Calculated properties

Q: What does PBE+D3(BJ) give for monoclinic ordered Ga0.5Al0.5As (space group Cm) (R3m order) (remark: doubtful: it includes the strain energy of another functional's geometry)?
A: The energy difference ΔE with respect to the P1 ordered configuration is -0.608 meV/atom.